Calculated properties

formula & system & functional & remark & result \\
\hline
a free-standing (100) film of 6 cation layers cut from antipolar orthorhombic (Pbca) HfO2 & indexed on a 10.0 × 5.2 × 5.0 Å cell, with 2 × (O replaced by NH) on each face per 26 Å² cell & one-shot HSE06 on r2SCAN+rVV10 orbitals and geometries & this method missed its lab check; sensitive to the arrangement of H; the k-mesh can miss a band edge & ionization energy from the bulk VBM averaged over both surfaces 7.10 eV \\
unsupported (110) nanosheet comprising 8 cationic layers of orthorhombic Pca21-Hf$_{0.5}$Zr$_{0.5}$O$_{2}$ & polarization along c, alternating Hf/Zr cation planes, 37 Å² surface cell with 3 O added per face in a peroxo configuration & r2SCAN+rVV10 & not checked against measurements; the k-mesh can miss a band edge & depth of the valence band maximum below the higher of the two surface vacuum levels 7.51 eV; ionisation energy on the lower-vacuum-level side 7.10 eV; depth of the conduction band minimum below the higher of the two surface vacuum levels 4.78 eV; EA (lower-vacuum-level face) 4.37 eV; theoretical energy band gap (counting any surface states) 2.74 eV \\
unsupported (111) nanosheet comprising 3 cationic layers of orthorhombic Pca21-ZrO$_{2}$ & polar axis along c, clean surfaces & r2SCAN+rVV10 & not checked against measurements; the k-mesh can miss a band edge & ionization energy (IE) of the surface toward which the polarization points 6.41 eV; IE of the P⁻ face 7.18 eV; electron affinity of the positive polar surface 2.70 eV; E$_{vac}$ − E$_{CBM}$ at the negative polar face 3.47 eV; theoretical energy band gap (counting any surface states) 3.71 eV \\